P42/nmc tetragonal HfO2, In on 6.25% of cation sites, compensating O vacancies on 1.56% of O sites, 0% biaxial strain relative to the polar phase's (111) plane, lowest-energy orientation for this phase, one Hf30In2O63 SQS cell by LDA (remark: the same calculation in r2SCAN+rVV10 missed its lab check; the tetragonal cell is distorted, and is tetragonal only on average) -> mean static dielectric constant at fixed strain 29.1, static relative permittivity perpendicular to the film plane, strain held fixed, 4-fold axis inclined about 55° to the normal 30.0, lowest principal clamped static permittivity ε^S 20.3, intermediate principal clamped static permittivity ε^S 31.4, greatest principal value of the static relative permittivity tensor at zero strain change 35.5
HfO2:Sc,F (P21/c monoclinic) with 6.25% cation-site Sc and 3.12% anion-site F, zero stress, one Hf30Sc2O62F2 special quasirandom structure (SQS) by GGA-PBEsol -> mean static dielectric constant at fixed strain 17.9, lowest principal clamped static permittivity ε^S 14.9, intermediate principal clamped static permittivity ε^S 18.6, greatest principal value of the static relative permittivity tensor at zero strain change 20.2
tetragonal (P42/nmc) ZrO2 with Gd on 6.25% of the cation sites, Si on 3.12% of the cation sites and compensating vacancies on 1.56% of the O sites, stress-free, one quasi-random Zr29Gd2SiO63 cell by GGA-PBEsol (remark: the same calculation in r2SCAN+rVV10 missed its lab check) -> mean static dielectric constant at fixed strain 36.2, lowest principal clamped static permittivity ε^S 23.6, intermediate principal clamped static permittivity ε^S 41.9, greatest principal value of the static relative permittivity tensor at zero strain change 43.2
monoclinic (P21/c) HfO2 with Ti on 6.25% of the cation sites, clamped to the polar phase's (111) plane at +1% biaxial strain, in its own lowest orientation, one quasi-random Hf30Ti2O64 cell by r²SCAN+rVV10 (remark: not checked against measurements; the monoclinic phase is strongly distorted) -> mean static dielectric constant at fixed strain 32.3, static permittivity normal to the film at fixed strain, with its long axis at about 55° to the film's normal, its twofold axis at about 55° to the film's normal and the normal within its acute angle 22.1, mean optical dielectric constant 4.65, lowest principal clamped static permittivity ε^S 16.5, intermediate principal clamped static permittivity ε^S 26.3, greatest principal value of the static relative permittivity tensor at zero strain change 54.1
ZrO2:Al,Ge (P21/c monoclinic), Al on 12.5% and Ge on 6.25% of cation sites, compensating vacancies on 3.12% of O sites, zero stress, one Zr26Al4Ge2O62 special quasirandom structure (SQS) by r²SCAN+rVV10 -> mean static dielectric constant at fixed strain 19.6, lowest principal clamped static permittivity ε^S 16.9, intermediate principal clamped static permittivity ε^S 20.4, greatest principal value of the static relative permittivity tensor at zero strain change 21.4
P42/nmc tetragonal Hf0.5Zr0.5O2, Gd on 6.25% of cation sites, compensating O vacancies on 1.56% of O sites, +1% biaxial strain relative to the polar phase's (001) plane, lowest-energy orientation for this phase, one Hf15Zr15Gd2O63 SQS cell by r²SCAN+rVV10 (remark: this method missed its lab check; the tetragonal cell is distorted, and is tetragonal only on average) -> mean static dielectric constant at fixed strain 31.9, static ε^S_33 in the film frame, with the fourfold axis in the film plane 38.0, lowest principal clamped static permittivity ε^S 20.7, intermediate principal clamped static permittivity ε^S 36.3, greatest principal value of the static relative permittivity tensor at zero strain change 38.7
monoclinic ZrO2, space group P21/c, with Al on 12.5% and W on 6.25% of cation sites, zero stress, one Zr26Al4W2O64 special quasirandom structure (SQS) by r²SCAN -> mean static dielectric constant at fixed strain 22.7, lowest principal clamped static permittivity ε^S 16.6, intermediate principal clamped static permittivity ε^S 21.6, greatest principal value of the static relative permittivity tensor at zero strain change 30.0
La/Sc co-doped SrTiO3 perovskite (4 La replacing Sr and 4 Sc replacing Ti per 8 f.u.), one special quasirandom structure, stress-free geometry, space group P1, pseudocubic a ≤ b ≤ c, mechanically clamped single domain at 0 K by r²SCAN+rVV10 with PBEsol's Born charges and ε∞ (remark: this method missed its lab check; the cell is polar, so this may be a frozen ferroelectric's response; omits the quantum motion that keeps real SrTiO3 non-polar) -> isotropic average of the static dielectric tensor 51.3, ε_a(0) 48.7, static dielectric constant along b 57.6, total (ionic + electronic) dielectric constant in the c direction 47.7
monoclinic (P21/c) Hf0.5Zr0.5O2, clamped to the polar phase's (011) plane at 0% biaxial strain, in its own lowest orientation, one quasi-random Hf16Zr16O64 cell by GGA-PBEsol (remark: not checked against measurements) -> mean static dielectric constant at fixed strain 24.7, static permittivity normal to the film (at fixed strain, with its long axis at about 45° to the film's normal, its twofold axis in the film's plane and the normal within its acute angle) 20.8, mean optical dielectric constant 5.14, lowest principal clamped static permittivity ε^S 17.6, intermediate principal clamped static permittivity ε^S 26.2, greatest principal value of the static relative permittivity tensor at zero strain change 30.4
tetragonal (P42/nmc) HfO2 with Si on 6.25% of the cation sites, stress-free, one quasi-random Hf30Si2O64 cell by r²SCAN+rVV10 (remark: this method missed its lab check; the tetragonal cell is distorted, and is tetragonal only on average; the cell is held, and may deform if free; functionals disagree widely) -> mean static dielectric constant at fixed strain 44.4, lowest principal clamped static permittivity ε^S 19.0, intermediate principal clamped static permittivity ε^S 45.7, greatest principal value of the static relative permittivity tensor at zero strain change 68.6
rutile phase of TiO2, coherent (100) epilayer on WO2 substrate, SG C2, ideal rutile crystal axes, single domain, 0 K, const. strain by LDA (remark: the same calculation in r2SCAN+rVV10 missed its lab check; one mode may be slightly unstable; undoped rutile TiO2 comes out much too soft) -> isotropic average of the static dielectric tensor 133, static out-of-plane permittivity 79.8, ε_a(0) 79.8, static dielectric constant along b 148, total (ionic + electronic) dielectric constant in the c direction 170
anatase-type TiO2 with Ti-site co-doping by 1 Ga and 1 V per 8 formula units, lowest-energy configuration found, relaxed to zero stress, space group P-42m, parent anatase axes with a ≤ b, single domain at 0 K and constant strain by LDA (remark: the same calculation in r2SCAN+rVV10 missed its lab check) -> isotropic average of the static dielectric tensor 43.3, ε_a(0) 50.4, static dielectric constant along b 50.4, total (ionic + electronic) dielectric constant in the c direction 29.2